Simulation summary

With r2SCAN+rVV10, we obtain for monoclinic BaBeCl4 (space group P2_1/m) a calculated band gap of 6.38 eV. Calculations on Ba12Pt5As (space group C2/m) with r2SCAN+rVV10 yield an electrons per atom (filled shells, As 4p) of 5.0 and a band centre from the Fermi level (filled shells, As 4p) of -1.95 eV. With r2SCAN, we obtain for monoclinic CaN6Y5 (space group C2/m) a reflectance (450 nm) of 21 %, a reflectance (550 nm) of 22 %, a reflectance (633 nm) of 22 % and a reflectance (650 nm) of 21 %. With r2SCAN, we obtain for orthorhombic C2GaMn4 (space group Cmcm) a mean Bader charge (Mn) of 0.82 e, a mean Bader charge (Ga) of -0.46 e and a mean Bader charge (C) of -1.41 e. With r2SCAN+U, we obtain for RbBaUBr6 (space group P-31c) a field gradient Vzz (Rb) of 0.85 ×10²¹ V/m², a field gradient's asymmetry (Rb) of 0.00, a quadrupole coupling size (Rb) of 2.75 MHz, a highest NQR line (Rb) of 1.38 MHz, a field gradient Vzz (Ba) of 4.16 ×10²¹ V/m² and a field gradient's asymmetry (Ba) of 0.00. Calculations on cubic Co4MnSc (space group F-43m) with r2SCAN yield an interband ε2 (3 eV) of 14 and an interband ε2 (5 eV) of 7.2. Calculations on tetragonal Ga4MgNi5 (space group P4/mmm) with r2SCAN yield a mean Bader basin volume (Mg) of 5.5 Å³, a mean Bader basin volume (Ni) of 14.0 Å³ and a mean Bader basin volume (Ga) of 11.9 Å³. With r2SCAN, we obtain for tetragonal CoFeLa2Si2 (space group P-4m2) a unscreened plasma energy of free electrons of 2.35 eV, a least unscreened plasma energy over polarisations of 2.26 eV, a lowest plasmon of 14.66 eV, a sunlight absorbed by an opaque piece of 49 %, a daylight through a 10 nm film of 35 % and a width of hyperbolic range of 0.00 eV.